Q: What does r2SCAN give for orthorhombic BaMgAu₂Zn in F222, orthorhombic (ordered, space group F222)?
A: The enthalpy of formation is -0.61 eV per atom.

Task: estimate the v2-sregTM result for trigonal HfZrTaS₆ in P3m1, trigonal.
Answer: density of electronic states g(E) within roughly 0.2 eV on either side of the Fermi level 0.298 states/eV per atom

Q: What does r²SCAN+SOC give for trigonal BaIrPtO₆ in P312, trigonal?
A: The magnetic moment per atom is 0.29 Bohr magnetons per atom.

Task: estimate the LDA result for tetragonal FeCoAl₂ in I4/mmm, tetragonal.
Answer: volume per atom 11.0 Å³ per atom

Task: estimate the LDA result for hexagonal Ni₂SnCuIn₂ in P6̄m2, hexagonal.
Answer: density of electronic states g(E) within roughly 0.2 eV on either side of the Fermi level 0.559 states/eV per atom

Task: estimate the DD-RSH-CAM result for Ca2Al2S2Se3 in P-3m1.
Answer: calculated minimum direct band gap 2.636 eV

Q: What does HSE06 give for tetragonal Fr₂PdH₄ in I4/mmm, tetragonal?
A: The enthalpy of formation is -0.31 eV per atom.

Task: estimate the r2SCAN result for IrMn in P4/mmm (+1.2% shear strain between [110] and [001]).
Answer: density of electronic states g(E) within roughly 0.4 eV on either side of the Fermi level 1.107 states/eV per atom, strain energy 0.952 meV/atom and shear stress 1.848 GPa

Q: What does MS-B86bl give for cubic PtLi₇ in Fm3̄m, cubic?
A: The volume per atom is 15.7 Å³ per atom.

Q: What does GLLB-SC give for anticotunnite Li₂O (+3% isotropic strain within the (100) plane)?
A: The effective mass of electrons is 0.79 m₀.

Q: What does PBEsol give for Pd4CoNiIn6 in I4/mmm?
A: The enthalpy of formation is -0.35 eV per atom.

Q: What does r2SCAN give for trigonal Ga₂In₄P₅As in P3m1, trigonal?
A: The enthalpy of formation is -0.37 eV per atom.

Task: estimate the rev-vdW-DF2 result for rhombohedral TaS₂ in R3̄m, rhombohedral (under 1.5 GPa).
Answer: density of electronic states g(E) within roughly 0.2 eV on either side of the Fermi level 0.488 states/eV per atom

Task: estimate the HSE06 result for cubic MgZnCo₄S₈ in F4̄3m, cubic (-1% isotropic strain within the (111) plane).
Answer: calculated band gap 1.70 eV

Task: estimate the r2SCAN result for orthorhombic Ca₂RuCoSn₄ in Amm2, orthorhombic (+1% isotropic strain within the (001) plane).
Answer: first-shell Ru bond distance (max.) 3.253 angstrom and out-of-plane strain ε_⊥ for the (001) orientation -0.716 %

Task: estimate the PBEsol result for VNi2Si3 in R3m.
Answer: enthalpy of formation -0.42 eV per atom